{"compound": "NaAlPH", "space_group": "P6_3mc, No. 186", "system": "at 5 GPa", "method": "DFT (LDA)", "computed minimum direct energy gap [eV]": 2.898}
{"compound": "BaPt2As", "space_group": "I-42d, No. 122", "system": "uniaxial [110] strain of -3%", "method": "DFT (PBEsol)", "remark": "doubtful", "DOS within ~0.2 eV of EF [states/eV per atom]": 0.322}
{"compound": "lithium indium telluride", "space_group": "P-3m1, No. 164", "system": "at 4 GPa", "method": "PBE0+SOC", "remark": "without LO-TO splitting", "top zone-centre optical mode [cm⁻¹]": 286}
{"compound": "ordered Mg0.4Zn0.6S0.8Se0.2", "space_group": "I-4m2, No. 119", "method": "DFT (r2SCAN)", "remark": "without LO-TO splitting", "top zone-centre optical mode [cm⁻¹]": 401}
{"compound": "CsSrH2F", "space_group": "P4/mmm, No. 123", "method": "MN15", "computed minimum direct energy gap [eV]": 5.121}
{"compound": "CaNi4O8", "space_group": "R-3m, No. 166", "system": "+1.5% (0001) biaxial strain", "method": "SevenNet-l3i5 (machine-learned potential)", "remark": "without LO-TO splitting", "top zone-centre optical mode [cm⁻¹]": 543}
{"compound": "CeAg2Ga", "space_group": "Fm-3m, No. 225", "method": "hybrid DFT (HSE06)", "magnetic moment per atom [Bohr magnetons per atom]": 0.27}
{"compound": "WRuN2", "space_group": "P3m1, No. 156", "method": "DFT (PBEsol)", "Debye temperature ΘD from the average sound velocity [K]": 407.2}